Calculated properties

rock-salt carborundum / AM05 / mean density of states in a window of roughly ±0.2 eV centred on EF: 0.153 states/eV per atom / average vF: 4.923 10⁵ m/s
CdO (Fm-3m), at 8 GPa / GGA-PBEsol / mean density of states in a window of roughly ±0.2 eV centred on EF: 0.039 states/eV per atom
Sr2FeNbO6 (strontium iron niobate) (No. 123) / DFT-LDA (remark: not the ground state) / mean density of states in a window of roughly ±0.2 eV centred on EF: 0.278 states/eV per atom / spin polarization near the Fermi level: -42.72 % / maximum spin magnetic moment on a single atom: 2.855 Bohr magnetons
SrZn2Sb2 (P-3m1) / MS2 / mean density of states in a window of roughly ±0.2 eV centred on EF: 0.034 states/eV per atom
Nb2GeSn (No. 156) / GGA-PBE / mean density of states in a window of roughly ±0.2 eV centred on EF: 0.971 states/eV per atom
AuAgSb (No. 129) / vdW-DF2 / mean density of states in a window of roughly ±0.2 eV centred on EF: 0.331 states/eV per atom
ZrGeN2 (No. 123) / GGA-PBEsol / mean density of states in a window of roughly ±0.2 eV centred on EF: 0.393 states/eV per atom / average vF: 7.017 10⁵ m/s / Voigt–Reuss–Hill shear modulus: 81.00 GPa / polycrystalline Young's modulus (Hill): 213.8 GPa / C11: 344.2 GPa / C12: 143.5 GPa
TiPtSi2 (No. 11) / GGA-PBEsol / mean density of states in a window of roughly ±0.2 eV centred on EF: 0.322 states/eV per atom
HgSiSb2 (No. 160), lattice parameters set to PbSiSb2 values / PBE+D3(BJ) / mean density of states in a window of roughly ±0.2 eV centred on EF: 0.792 states/eV per atom / average vF: 3.769 10⁵ m/s
RuCo (R-3m), on the lattice of RuIr / WC / mean density of states in a window of roughly ±0.2 eV centred on EF: 1.705 states/eV per atom / average vF: 3.411 10⁵ m/s / spin polarization near the Fermi level: -19.84 % / maximum spin magnetic moment on a single atom: 1.478 Bohr magnetons
ZrTiSi2 (No. 11), (010) biaxial strain, ε = +0.5% / GGA-PBE / mean density of states in a window of roughly ±0.2 eV centred on EF: 0.320 states/eV per atom / total energy per atom referenced to zero strain: 0.649 meV atom⁻¹ / mean in-plane stress σ∥ (positive = tensile): 1.295 GPa
Pt5InSi (No. 123) / DFT-LDA / mean density of states in a window of roughly ±0.2 eV centred on EF: 0.443 states/eV per atom
Zn3AsSb (Pm-3m) / r2SCAN meta-GGA (remark: doubtful) / mean density of states in a window of roughly ±0.2 eV centred on EF: 0.803 states/eV per atom
Ta2TiW2C5 (No. 12) / r2SCAN meta-GGA / mean density of states in a window of roughly ±0.2 eV centred on EF: 0.316 states/eV per atom
4H-metallic silver / GGA-PBE / mean density of states in a window of roughly ±0.2 eV centred on EF: 0.272 states/eV per atom / average vF: 13.57 10⁵ m/s
Mn3GaP (No. 221) / r2SCAN meta-GGA (remark: not the ground state) / mean density of states in a window of roughly ±0.2 eV centred on EF: 0.306 states/eV per atom / spin polarization near the Fermi level: -50.33 % / maximum spin magnetic moment on a single atom: 3.758 Bohr magnetons
RhCuAl4 (No. 97), [110] axis strained uniaxially by -1% / AM05 / mean density of states in a window of roughly ±0.2 eV centred on EF: 0.369 states/eV per atom / total energy per atom referenced to zero strain: 0.665 meV atom⁻¹ / tension-positive uniaxial stress: -1.473 GPa
PbSi4C3Ge2 (No. 156) / GGA-PBE / mean density of states in a window of roughly ±0.2 eV centred on EF: 0.198 states/eV per atom
TaNiSi (F-43m) / GGA-PBE / mean density of states in a window of roughly ±0.2 eV centred on EF: 0.743 states/eV per atom / average vF: 3.737 10⁵ m/s / Voigt–Reuss–Hill shear modulus: 71.35 GPa / polycrystalline Young's modulus (Hill): 189.9 GPa / C11: 276.4 GPa / C12: 142.0 GPa
MnCoB2 (No. 31) / RPBE / mean density of states in a window of roughly ±0.2 eV centred on EF: 0.496 states/eV per atom / spin polarization near the Fermi level: -47.96 % / maximum spin magnetic moment on a single atom: 1.653 Bohr magnetons
Mg2Co3Ni3C2 (No. 115), (001) biaxial strain, ε = +3% / GGA-PBEsol / mean density of states in a window of roughly ±0.2 eV centred on EF: 0.684 states/eV per atom
CuSe (cupric selenide) (No. 129) / r²SCAN+rVV10 / mean density of states in a window of roughly ±0.2 eV centred on EF: 0.668 states/eV per atom / average vF: 4.538 10⁵ m/s
PtCu3 (No. 47) / DFT-LDA / mean density of states in a window of roughly ±0.2 eV centred on EF: 0.330 states/eV per atom / average vF: 7.336 10⁵ m/s
TaMnH (No. 38) / GGA-PBE / mean density of states in a window of roughly ±0.2 eV centred on EF: 0.450 states/eV per atom / average vF: 5.018 10⁵ m/s / spin polarization near the Fermi level: 22.61 % / maximum spin magnetic moment on a single atom: 1.872 Bohr magnetons